Simulation summary

Formula & Symmetry & Theory & Result & experimental value \\
\hline
Al$_2$CuO$_{14}$P$_4$ & P2$_1$/c, no. 14 & r²SCAN & electron mass (along a) 32 m_e & - \\
alpha-barium borate & - & r²SCAN & electron mass (in the ab plane) 0.70 m_e; electron mass (along c) 0.48 m_e & - \\
diindium triselenide & I4$_1$md, no. 109 & r2SCAN+rVV10 & electron mass (in the ab plane) 0.23 m_e; electron mass (along c) 0.25 m_e & In2Se3 (phase not stated): electron mass 0.24 m_e \\
hexagonal perovskite RbMgH3 & P63/mmc & r²SCAN & electron mass (in the ab plane) 0.39 m_e; electron mass (along c) 0.45 m_e & - \\
Ca$_3$O$_3$S$_4$V$_2$ & P6$_3$, no. 173 & r²SCAN & electron mass (in the ab plane) 5.4 m_e; electron mass (along c) 2.9 m_e & - \\
F$_2$Mn$_3$O$_4$ & Cm, no. 8 & r2SCAN+U & electron mass (along b) 3.4 m_e; electron mass (at 4° from the normal to the ab plane) 5.9 m_e; electron mass (at 4° from a) 6.2 m_e & - \\
TaAsO4 & Pc & r²SCAN & electron mass (at 7° from a) 1.1 m_e; electron mass (at 7° from the normal to the ab plane) 1.2 m_e; electron mass (along b) 5.3 m_e & - \\
Sr4PbCl10 & I4/m & r2SCAN+rVV10 & electron mass (in the ab plane) 7.3 m_e; electron mass (along c) 0.72 m_e & - \\
MgBeTe2 & Pmn21 & r2SCAN+rVV10 & electron mass (along b) 0.27 m_e; electron mass (along a) 0.36 m_e; electron mass (along c) 0.72 m_e & - \\
CuH$_3$Mg & Ama2, no. 40 & r²SCAN & electron mass (along b) 0.23 m_e; electron mass (along c) 0.46 m_e; electron mass (along a) 1.2 m_e & - \\
SrZnAsO & P-3m1 & r²SCAN & electron mass (in the ab plane) 0.12 m_e; electron mass (along c) 2.2 m_e & - \\
FrAlSe2 & C2/c & r2SCAN+rVV10 & electron mass (at 8° from the normal to the ab plane) 0.22 m_e; electron mass (at 8° from a) 0.26 m_e; electron mass (along b) 0.29 m_e & - \\
Br$_2$NbSe$_2$ & C2/m, no. 12 & r2SCAN+rVV10 & electron mass (at 34° from c) 0.33 m_e; electron mass (at 34° from the normal to the bc plane) 3.2 m_e; electron mass (along b) 6.6 m_e & - \\
Cl$_6$InMgSc & P$\bar{3}$1c, no. 163 & r2SCAN+rVV10 & electron mass (in the ab plane) 5.5 m_e; electron mass (along c) 3.4 m_e & - \\
C$_2$H$_8$BrN & C2/c, no. 15 & r2SCAN+rVV10 & electron mass (at 17° from c) 0.88 m_e; electron mass (at 17° from the normal to the bc plane) 1.1 m_e; electron mass (along b) 1.3 m_e & - \\
AsMnNdO & P4/nmm, no. 129 & r²SCAN & electron mass (in the ab plane) 2.7 m_e; electron mass (along c) 9.2 m_e & - \\
gadolinium iodate & P2$_1$/c, no. 14 & r²SCAN & electron mass (at 11° from a) 1.7 m_e; electron mass (along b) 3.3 m_e; electron mass (at 11° from the normal to the ab plane) 4.3 m_e & - \\
Br$_6$MgRb$_4$ & R$\bar{3}$c, no. 167 & r2SCAN+rVV10 & electron mass (in the ab plane) 0.38 m_e; electron mass (along c) 0.36 m_e & - \\
K$_2$Se$_3$Ti & C2/c, no. 15 & r2SCAN+rVV10 & electron mass (at 3° from c) 0.48 m_e; electron mass (at 3° from the normal to the bc plane) 7.1 m_e; electron mass (along b) 19 m_e & - \\
I$_6$MnRb$_2$Sr & R$\bar{3}$, no. 148 & r2SCAN+U+rVV10 & electron mass (in the ab plane) 5.2 m_e; electron mass (along c) 16 m_e & - \\
Bi2FeTiO6 & P21/c & r2SCAN+U & electron mass (at 3° from c) 0.61 m_e; electron mass (along b) 1.4 m_e; electron mass (at 3° from the normal to the bc plane) 1.5 m_e & - \\
double perovskite La$_2$MgO$_6$Zr & - & r²SCAN & electron mass (along b) 2.0 m_e; electron mass (at 9° from c) 3.6 m_e; electron mass (at 9° from the normal to the bc plane) 13 m_e & - \\
Ba$_2$Hf$_3$S$_8$ & C2/m, no. 12 & r2SCAN+rVV10 & electron mass (along b) 0.46 m_e; electron mass (at 9° from c) 1.2 m_e; electron mass (at 9° from the normal to the bc plane) 1.8 m_e & - \\
Mg2Si5N8 & Cc & r²SCAN & electron mass (along b) 0.43 m_e; electron mass (at 31° from c) 0.43 m_e; electron mass (at 31° from the normal to the bc plane) 0.48 m_e & - \\
Cm$_2$(CN$_2$)NCl & Cmmm, no. 65 & r²SCAN & electron mass (along c) 0.91 m_e; electron mass (along a) 1.1 m_e; electron mass (along b) 1.7 m_e & - \\
anti-PbCl2-type caesium sulfide & - & r2SCAN+rVV10 & electron mass (along c) 0.34 m_e; electron mass (along b) 0.34 m_e; electron mass (along a) 0.40 m_e & - \\
HoErO2(CN2) & P3m1 & r²SCAN & electron mass (in the ab plane) 0.59 m_e; electron mass (along c) 1.2 m_e & - \\
C$_8$H$_{11}$N$_5$O$_3$ & P$\bar{1}$, no. 2 & r2SCAN+rVV10 & electron mass (at 10° from [1−11]) 2.2 m_e; electron mass (at 19° from [11−1]) 3.8 m_e; electron mass (at 17° from [1−1−1]) 7.0 m_e & - \\
layered monoclinic germanium diselenide & - & r2SCAN+rVV10 & electron mass (along a) 0.38 m_e; electron mass (along b) 2.2 m_e; electron mass (normal to the ab plane) 4.2 m_e & - \\
Cm(NO$_3$)(OH)$_2$ & P2$_1$, no. 4 & r2SCAN+rVV10 & electron mass (along b) 3.7 m_e; electron mass (at 11° from c) 48 m_e & - \\
Sr3(PO4)2 & P21/c & r²SCAN & electron mass (at 13° from the normal to the ab plane) 0.53 m_e; electron mass (at 13° from a) 0.57 m_e; electron mass (along b) 0.59 m_e & - \\
Cr$_2$O$_{14}$P$_4$Ra & P$\bar{1}$, no. 2 & r2SCAN+U & electron mass (at 3° from b) 1.2 m_e; electron mass (at 14° from the normal to the bc plane) 11 m_e & - \\